Computed values

Formula	Space group	System	Method	Result
CsFeF₆	R-3	metal: Li	r2SCAN+U	reduction limit against Li 5.81 V; capacity for Li of the first step of reduction 155 mAh/g
antifluorite lithium selenide	-	metal: Li	r2SCAN	reduction limit against Li 0.00 V; capacity for Li of the first step of reduction 0 mAh/g; oxidation limit against Li 2.14 V; capacity for Li of the first step of oxidation 577 mAh/g